PH2* decomposition to PH* + H* over Mo/N-terminated β-Mo2N(001) / r2SCAN+rVV10//rev-vdW-DF2 (remark: not checked against measurements; the program warned about an electronic state) / energy of reaction with all species adsorbed separately -1.17 eV
reaction of adsorbed cyclo[CCH2CH2CHCCH2CH2CH] with adsorbed O to adsorbed cyclo[CCH2CH2CHCCHCH2CH] and OH on Ir(111) / RPBE//rev-vdW-DF2 (remark: not checked against measurements) / energy of reaction with all species adsorbed separately -0.10 eV
C at the Σ5 symmetric tilt grain boundary on the (210) plane with [001] tilt axis in fcc Cu, 1 solute atom per 0.86 nm² / PBEsol (remark: the same calculation in r2SCAN missed its lab check) / solute trapping energy at the most stable trap site relative to an interstitial site in bulk Cu, negative if trapped -0.87 eV
O-vacancy defect in a-In-Ga-Zn-O of metal composition In:Ga:Zn = 1:3:2 (atomic) / HISS (remark: a learned potential made the glass; not checked against measurements) / sample-to-sample standard deviation of the +2/0 charge-state transition level, between the ground-state sites of each charge 0.20 eV